First-principles data

Calculations on the reaction O-H* + HfCp(NMe2)3 → O-Hf(C5H5)(NMe2)2* + HNMe2 (HfCp(NMe2)3 = (cyclopentadienyl)tris(dimethylamido)hafnium) at a full inhibitor layer of 1-hexyne (bound by BuCCH + OH* → C6H9* + H2O; 5.0 per nm²), less one molecule per cell, on amorphous HfO2 with 6.7 OH per nm² (1.19 nm² cell) with HSE06-D3(BJ)//r2SCAN+rVV10 (remark: not checked against measurements; from a constrained structure, not a true saddle; one patch of a glass that a learned potential made) yield a TS energy relative to separated reactants of 2.86 eV, an activation barrier from the adsorbed state of 3.69 eV and an ETS(inhibited) − ETS(uninhibited), each at its best site of 4.61 eV.

Calculations on the reaction Ru(PhEt)(Et-chd) → Ru(PhEt)* + Et-chd* (Ru(PhEt)(Et-chd) = (1-ethyl-1,4-cyclohexadiene)(ethylbenzene)ruthenium) at a full inhibitor layer of butanethiol (bound by BuSH → C4H9S* + ½ H2; 6.1 per nm²) on bare copper(111) (1.48 nm² supercell) with r2SCAN+rVV10 (remark: not checked against measurements; a structure isn't fully relaxed; a surface atom is drawn up, over an unknown barrier; from a constrained structure, not a true saddle; its electronic state is in doubt) yield a TS energy relative to separated reactants of 4.55 eV, an activation barrier from the adsorbed state of 5.14 eV and an ETS(inhibited) − ETS(uninhibited), each at its best site of 4.83 eV.

With optB88-vdW//r2SCAN+rVV10, we obtain for the reaction [C7H5O2]* + MoO2Cl2 → Cl* + [C7H5O2]MoO2Cl at a full inhibitor layer of benzoic acid (bound by PhCOOH + OH* → C7H5O2* + H2O; 3.4 per nm²), less one molecule per cell, on amorphous SiO2 surface bearing 4.1 OH groups per nm² (1.45 nm² supercell) (remark: not checked against measurements; a higher saddle may lie on the way; from a constrained structure, not a true saddle; one patch of a glass that a learned potential made; the slab has a lower form) a TS energy relative to separated reactants of 0.32 eV and an activation barrier from the adsorbed state of 1.38 eV.

With optB88-vdW//r2SCAN+rVV10, we obtain for the reaction O-[C5H10F3Si]* + MoCl5 → O-MoCl4* + [C5H10F3Si]Cl at a full inhibitor layer of (dimethylamino)dimethyl(3,3,3-trifluoropropyl)silane (bound by SiMe2(C2H4CF3)(NMe2) + H* → SiC5H10F3* + C2H7N; 1.8 per nm²) on amorphous Al2O3 with 7.2 OH per nm² (1.11 nm² cell) (remark: not checked against measurements; a higher saddle may lie on the way; an unconfirmed saddle; one patch of a glass that a learned potential made; other bonds change too; the slab has a lower form) a TS energy relative to separated reactants of 0.20 eV and an activation barrier from the adsorbed state of 1.06 eV.

Calculations on the reaction [C6H6N]* + Hf(NMe2)4 → NMe2* + [C6H6N]Hf(NMe2)3* (Hf(NMe2)4 = tetrakis(dimethylamido)hafnium) at a full inhibitor layer of aniline (bound by aniline → C6H6N* + ½ H2; 3.9 per nm²), less one molecule per cell, on bare cubic TaN(100), distorted (1.54 nm² cell) with optB88-vdW//r2SCAN+rVV10 (remark: not checked against measurements; from a constrained structure, not a true saddle; its electronic state is in doubt; the ideal slab's distortion is peculiar to this cell; the true top may be higher) yield a TS energy relative to separated reactants of 1.69 eV and an activation barrier from the adsorbed state of 2.94 eV.

With r2SCAN+rVV10, we obtain for the reaction Mo(CO)6 → Mo(CO)5* + CO at a full inhibitor layer of octylphosphonic acid (bound by OctPO3H2 + NH2* → PC8H18O3* + NH3; 4.3 per nm²), less one molecule per cell, on amorphous Si3N4 film surface with NH2 and NH site densities of 4.3 and 4.3 nm⁻², respectively (1.16 nm² supercell) (remark: not checked against measurements; a structure isn't fully relaxed; from a constrained structure, not a true saddle; its edge-sharing tetrahedra may be unusually reactive; one patch of a glass that a learned potential made; the reference layer relaxed to a lower form; the slab has a lower form) a TS energy relative to separated reactants of 5.23 eV, an activation barrier from the adsorbed state of 5.72 eV and an ETS(inhibited) − ETS(uninhibited), each at its best site of 4.69 eV.

With r2SCAN+rVV10, we obtain for the reaction [C6H5N]H* + ZnEt2 → [C6H5N]ZnEt* + C2H6 (ZnEt2 = diethylzinc) at a full inhibitor layer of aniline (bound by aniline → C6H6N* + ½ H2; 4.5 per nm²), less one molecule per cell, on clean TiN(100) (1.78 nm² supercell) (remark: not checked against measurements) a TS energy relative to separated reactants of 0.69 eV and an overall reaction energy, separated reactants to separated products of -1.46 eV.

With optB88-vdW//r2SCAN+rVV10, we obtain for the reaction Rh(acac)3 → Rh(acac)2* + acac* (Rh(acac)3 = tris(acetylacetonato)rhodium) at a full inhibitor layer of aniline (bound by aniline → C6H6N* + ½ H2; 1.9 per nm²) on bare Ru(0001) (1.57 nm² cell) (remark: not checked against measurements) a TS energy relative to separated reactants of 1.15 eV, an activation barrier from the adsorbed state of 2.32 eV, an ETS(inhibited) − ETS(uninhibited), each at its best site of 3.68 eV and a reaction energy with the products still adsorbed, referenced to the separated reactants of -0.22 eV.

With r2SCAN+rVV10, we obtain for the reaction Hf(NMe2)4 → C8H23HfN4* + H* (by C-H scission; Hf(NMe2)4 = tetrakis(dimethylamido)hafnium) at a full inhibitor layer of pentanenitrile (bound by BuCN → C5H8N* + ½ H2; 2.7 per nm²), less one molecule per cell, on bare tungsten(110) (1.48 nm² supercell) (remark: not checked against measurements; an unconfirmed saddle) a TS energy relative to separated reactants of -0.53 eV, an activation barrier from the adsorbed state of 0.53 eV and an ETS(inhibited) − ETS(uninhibited), each at its best site of 3.09 eV.

Calculations on the reaction Ru(tmm)(CO)3 → RuC7H6O3* (in which the surface's O-H bond parts; Ru(tmm)(CO)3 = tricarbonyl(trimethylenemethane)ruthenium) at a full inhibitor layer of aniline (bound by aniline + OH* → C6H6N* + H2O; 3.3 per nm²) on hydroxylated (0001) surface of hexagonal La2O3 with 10.0 OH groups per nm² (1.20 nm² supercell) with rev-vdW-DF2//r2SCAN+rVV10 (remark: not checked against measurements; the inhibitors move aside, over an unknown barrier; the slab has a lower form; the surface has many forms, and lower ones may exist) yield a TS energy relative to separated reactants of 1.27 eV, an activation barrier from the adsorbed state of 1.90 eV and an ETS(inhibited) − ETS(uninhibited), each at its best site of 1.28 eV.

Calculations on the reaction MoF6 → MoF6* (between the inhibitors) at a full inhibitor layer of butanal (bound by butanal → C4H7O* + ½ H2; 5.9 per nm²), less one molecule per cell, on bare Mo(110) (1.54 nm² cell) with r2SCAN+rVV10 (remark: not checked against measurements; the top may be a constrained point on the way into the layer) yield a TS energy relative to separated reactants of -1.31 eV.